Simulation summary

Q: What does AM05 give for GaAlBaSe₄ [Ama2]?
A: The calculated band gap is 2.73 eV.

Task: estimate the HISS result for Ta₂BSe₂ [R3̄m].
Answer: density of states within about 0.2 eV of the Fermi level 0.231 states/eV per atom

Q: What does HSE12 give for a neutral H interstitial in TaW7 [P-4m2] (32-atom cell)?
A: The density of states within about 0.4 eV of the Fermi level is 0.323 states/eV per atom.

Task: estimate the r2SCAN result for a neutral Pt vacancy (VPt) in a sheet of Pt₂SnO₆ (simulation box of 27 atoms).
Answer: height between the outermost atoms 2.164 Å, mean outward shift of the defect site's first shell of neighbours 0.269 Å and largest shift of a host atom 0.408 Å

Q: What does PBEsol give for Se-site As (AsSe) in Sc₂SSe₂ [Immm] (10% As-doped) (remark: doubtful)?
A: The net spin moment of the cell is 0.182 μB and the largest spin moment on one atom is 0.061 μB.

Task: estimate the HISS result for 4H-zinc sulfide [P6₃mc].
Answer: calculated widest gap near the Fermi level 3.965 eV and calculated gap between filled and empty levels 3.965 eV
Experiment gives it a band gap of 3.85 eV (4H).

Q: What does HSE06 give for ZnCN2 [R-3m] (remark: doubtful)?
A: The hole mass (harmonic mean over directions) is 0.832 m_e.

Q: What does rVV10 give for Te-site Sb (SbTe) (site 4 of 5) in Pt₅S₂Se₃Te₅ [P3m1] (1 in every 15 substituted)?
A: The density of states within about 0.4 eV of the Fermi level is 0.348 states/eV per atom.

Q: What does r2SCAN give for a neutral B interstitial in Zr2Co2Al [Immm] (30-atom cell)?
A: The largest shift of a host atom is 0.281 Å.

Q: What does r2SCAN give for a (110)-oriented surface of Al₄ScY₅ [P4/mmm] (7.5 Å thick film)?
A: The density of states within about 0.2 eV of the Fermi level is 1.187 states/eV per atom.

Task: estimate the HSE06 result for Fe₃VSc₄O₁₂ [P1̄] (remark: doubtful: it includes the strain energy of another functional's geometry).
Answer: energy of mixing from ScVO3 and ScFeO3 in the Pnma structure 30.40 meV/atom

Task: estimate the PBEsol result for a (100)-oriented surface of Sr₃BaSb₂O [I4mm] (12.4 Å thick film).
Answer: surface energy 0.78 J/m2